Computed values

We ran r2SCAN+rVV10 shifted to the HSE06 gap on Bi₄As₂Se₃ [P-3m1] and found that its refractive index perpendicular to the c axis at 589 nm is 5.93 and its refractive index n in the crystallographic c direction at λ = 589 nm is 7.82.

When Zn₄Au₆Ca [P-6m2] is calculated with r²SCAN, the bulk elastic modulus is 107 GPa.